r2SCAN gives triclinic disodium dichromate (P1̄, no. 2) a stiffness matrix element C44 of 10.0 GPa, a stiffness matrix element C55 of 15.4 GPa, a stiffness matrix element C66 of 11.8 GPa, a stiffness matrix element C14 of 1.0 GPa, a stiffness matrix element C15 of -9.3 GPa and a stiffness matrix element C16 of -6.8 GPa. r2SCAN+U gives monoclinic SrCrF₅ (C2/c, no. 15) a stiffness matrix element C11 of 163 GPa, a stiffness matrix element C12 of 20.0 GPa, a stiffness matrix element C13 of 52.7 GPa, a stiffness matrix element C22 of 120 GPa, a stiffness matrix element C23 of 48.2 GPa and a stiffness matrix element C33 of 108 GPa.